Calculated properties

hybrid DFT (HSE06) run on trigonal Sn₂Ca in P3̄m1, No. 164, uniaxial [112̄0] strain of +1.5% finished: strain energy E_s = 1.047 meV per atom, uniaxial stress σ (positive in tension) = 0.715 GPa
WC run on tetragonal Co₂NbTaSi₂ in P4̄m2, No. 115, +1.5% (001) biaxial strain finished: strain energy E_s = 7.857 meV per atom, average in-plane stress (σ_xx + σ_yy)/2 (tensile > 0) = 5.696 GPa
DFT (r2SCAN) run on rhombohedral CdCN₂ in R3̄m, No. 166, +1.5% shear, axes [0001] and [112̄0] finished: strain energy E_s = 0.144 meV per atom, shearing stress (τ) = 0.154 GPa
rev-vdW-DF2 run on monoclinic BiSb₃STe₅ in Pm, No. 6, uniaxial [001] strain of +1.2% finished: strain energy E_s = 0.350 meV per atom, uniaxial stress σ (positive in tension) = 0.277 GPa
MACE-MPA-0 (machine-learned potential) run on tetragonal SiGe₃O₈ in P4̄, No. 81, -1.2% (001) biaxial strain finished: strain energy E_s = 0.562 meV per atom, average in-plane stress (σ_xx + σ_yy)/2 (tensile > 0) = -0.446 GPa
DFT-PBEsol run on Hg2Zn3S5 in R3m, +1% uniaxial strain along [11-20] finished: strain energy E_s = 0.423 meV per atom, uniaxial stress σ (positive in tension) = 0.630 GPa
vdW-DF2 run on scheelite-type ScVO4 in I41/a, -1.5% biaxial strain in the (001) plane finished: strain energy E_s = 4.631 meV per atom, average in-plane stress (σ_xx + σ_yy)/2 (tensile > 0) = -4.542 GPa
DFT (r2SCAN) run on rhombohedral Zn₄HgSe₂Te₃ in R3m, No. 160, uniaxial [112̄0] strain of +2.4% finished: strain energy E_s = 2.847 meV per atom, uniaxial stress σ (positive in tension) = 1.366 GPa
optB88-vdW run on cubic BaF₂ in Fm3̄m, No. 225, +1.6% biaxial (110) strain at constant perpendicular cell length finished: strain energy E_s = 3.396 meV per atom, average in-plane stress (σ_xx + σ_yy)/2 (tensile > 0) = 2.029 GPa
PET-OMat-S+D3(BJ) (machine-learned potential) run on stannite CdCu₂GeSe₄ in I4̄2m, No. 121, uniaxial strain ∥ [100]: +1.6%, transverse dimensions constant finished: strain energy E_s = 1.507 meV per atom, uniaxial stress σ (positive in tension) = 1.296 GPa
SevenNet-0 (machine-learned potential) run on scheelite-type MoBaO₄ in I4₁/a, No. 88, uniaxial strain ∥ [100]: +2.4%, transverse dimensions constant finished: strain energy E_s = 2.450 meV per atom, uniaxial stress σ (positive in tension) = 1.832 GPa
DFT-PBEsol run on Ga2AlBN4 in P-42m, +0.75% biaxial strain in the (001) plane finished: strain energy E_s = 1.095 meV per atom, average in-plane stress (σ_xx + σ_yy)/2 (tensile > 0) = 2.542 GPa